[r2SCAN+rVV10] MgPb3Cd2O6 [P4mm, #99], at a pressure of 3 GPa: theoretical band gap = 1.23 eV
[DFT (PBE)] Ni4FeRu3 [R-3m, #166], at a pressure of 5 GPa: lattice constant a = 5.141 Å, lattice constant c = 12.57 Å, density = 10.28 g/cm³, mean distance to the nearest neighbour = 2.568 Å, shortest distance from Ru to its first shell of neighbours = 2.568 Å, longest distance from Ru to its first shell of neighbours = 2.570 Å
[DFT (PBEsol)] KAgAlF5 [Pmmm, #47], under +1.12% shear between [001] and [100]: mean distance to the nearest neighbour = 2.035 Å, shortest distance from K to its first shell of neighbours = 2.786 Å, longest distance from K to its first shell of neighbours = 2.982 Å
[HSE06 hybrid DFT] InGaO3 [R3c, #161]: theoretical band gap = 3.40 eV [experiment: InGaO3 (β-Ga2O3 type, C2/m): band gap = 3.3 eV (approximate)]